DFT results

* Rb2PdSSe [Cmc21]: DFT-r2SCAN calculated smallest direct gap 1.634 eV
* In2AlAs3 [Cmc21], (110) surface, 4.1 Å film: DFT-HSE06 surface energy 0.5 J/m2
* tetragonal Mg₃Sc₁₂Zr [P4/mmm], Cd(Sc) (site 2 of 5), site fraction 1/24: N12 density of states within about 0.4 eV of the Fermi level 1.704 states/eV per atom
* monoclinic Hf₃S₂Se₃Te [Cm], ultrathin sheet, 1L nanosheet: vdW-DF3-opt1 electron affinity 5.0 eV
* Ti10ZnSb5 [C2], neutral Ti-on-Sb antisite (next to 10 Ti), 32-atom cell, from the pure elements: PET-MAD-S 1.6 (machine-learned potential) formation energy 2.2 eV
* orthorhombic Sr₃Pd [Cmcm], Hf(Sr) (14-fold site), site fraction 1/18: DFT-PBEsol substitution energy 1.9 eV
* monoclinic Ca₂AlF₈ [C2/m], (100) surface plane, film thickness 8.8 Å: mBEEF density of states within about 0.2 eV of the Fermi level 0.983 states/eV per atom
* tetragonal K₂Sc₂Bi₂Se [I4/mmm]: HLE17 density of states within about 0.4 eV of the Fermi level 0.303 states/eV per atom
* ScSe [P-6m2], (11-20) surface, 16.3 Å film: rMS-RPBEl work function 3.0 eV
* tetragonal SiGe [P4₁22]: DSH calculated widest gap near the Fermi level 0.944 eV, calculated gap between filled and empty levels 0.944 eV [experiment: Si0.5Ge0.5 (alloy, amorphous): optical gap 1.45 eV (film, hydrogenated a-Si,Ge:H, about 50 at.% Ge, glow discharge, Tauc plot)]
* HfTa3C2 [C2/m]: DFT-r2SCAN density 14.39 g/cm³, mean distance to the nearest neighbour 2.205 Å, lattice constant a 10.04 Å, lattice constant b 6.290 Å, lattice constant c 7.395 Å, β of the conventional cell 132.6 °
* tetragonal BaSrMg₂Bi₄ [I4mm], (100) surface plane, film thickness 4.6 Å: DFT-PBEsol surface energy 0.5 J/m2
* tetragonal BaRh₂Ge₂ [I4/mmm]: DFT (LDA) (remark: doubtful: it includes the strain energy of another functional's geometry) formation energy -0.8 eV/atom
* tetragonal V₄CrCo [P4/mmm]: TM density of states within about 0.4 eV of the Fermi level 1.060 states/eV per atom
* Ir2Si [Pnma], (100) surface, 10.5 Å film: DFT-r2SCAN density of states within about 0.2 eV of the Fermi level 0.612 states/eV per atom
* monoclinic MgSn₄Se₅ [C2/m], Bi(Sn) (site 2 of 2), site fraction 1/12: DFT-HSE06 density of states within about 0.4 eV of the Fermi level 0.161 states/eV per atom